Calculations on rhombohedral calcium subnitride in R3̄m (wavelength: 633, thickness: 200) with PBEsol, for the best-conducting or the mean polarisation yield a ħω_p of the lowest plasmon (most conductive polarisation or polarisation average) of 1.28 eV and a photon energy at which the interband ε2 reaches 1 for the best-conducting or the mean polarization of 1.58 eV.

With r2SCAN, for the best-conducting or the mean polarisation, we obtain for tetragonal MgAl₂ in I4/mmm a ħω_p of the lowest plasmon (most conductive polarisation or polarisation average) of 14.36 eV.

Calculations on tetragonal BaTh₂Sb₄Te₂ in I4/mmm with r2SCAN+rVV10, for the best-conducting or the mean polarisation yield a ħω_p of the lowest plasmon (most conductive polarisation or polarisation average) of 13.84 eV.

Calculations on tetragonal PbAcTe in I4/mmm with r2SCAN, for the best-conducting or the mean polarisation (remark: above a zero of ε1 at 2.25 eV that is too damped to count) yield a ħω_p of the lowest plasmon (most conductive polarisation or polarisation average) of 12.22 eV.

Calculations on tetragonal Li₃Pt₂Bi₂ in P4̄m2 with r2SCAN+rVV10, for the best-conducting or the mean polarisation (remark: above a zero of ε1 at 2.47 eV that is too damped to count) yield a ħω_p of the lowest plasmon (most conductive polarisation or polarisation average) of 13.79 eV.

With r2SCAN, for the best-conducting or the mean polarisation, we obtain for orthorhombic SrMgIn in Pnma a ħω_p of the lowest plasmon (most conductive polarisation or polarisation average) of 10.65 eV.

With PBEsol, for the best-conducting or the mean polarisation, we obtain for IrSn in P213 (wavelength: 633, thickness: 10) a ħω_p of the lowest plasmon (most conductive polarisation or polarisation average) of 19.63 eV.

Calculations on SnSb2Te in R-3m with r2SCAN, for the best-conducting or the mean polarisation yield a ħω_p of the lowest plasmon (most conductive polarisation or polarisation average) of 15.61 eV.